CuZnSn2As4 [No. 82]; r2SCAN+rVV10; perceptual lightness L* 65; redness (a*) 3; yellowness (b*) -1; C* value in CIELAB color space 3
Ca2Mg2Cu [No. 36]; DFT-r2SCAN; perceptual lightness L* 90; redness (a*) -3; yellowness (b*) 7; C* value in CIELAB color space 7
MoBe22 [No. 227]; DFT-r2SCAN; perceptual lightness L* 81; redness (a*) -2; yellowness (b*) 8; C* value in CIELAB color space 8
CaSnSb2 [No. 140]; r2SCAN+rVV10; perceptual lightness L* 78; redness (a*) -1; yellowness (b*) 0.00; C* value in CIELAB color space 1
V2NiPd [No. 123]; DFT-r2SCAN; perceptual lightness L* 81; redness (a*) 1; yellowness (b*) -2; C* value in CIELAB color space 2
Ca2YGa8 [No. 71]; DFT-r2SCAN; perceptual lightness L* 79; redness (a*) 1; yellowness (b*) 0.00; C* value in CIELAB color space 1
MgPt7Ge2 [No. 139]; DFT-r2SCAN; perceptual lightness L* 83; redness (a*) -1; yellowness (b*) 2; C* value in CIELAB color space 2
CuGa12Al6 [No. 148]; DFT-r2SCAN; perceptual lightness L* 92; redness (a*) 0.00; yellowness (b*) 0.00; C* value in CIELAB color space 0.00